| formula | space group | theory | imaginary part of the dielectric constant due to interband transitions at 3 eV | imaginary part of the dielectric constant due to interband transitions at 5 eV |
|---|---|---|---|---|
| tetragonal Co₄Zn₅ | I4/mmm | DFT-r2SCAN | 15 | 10 |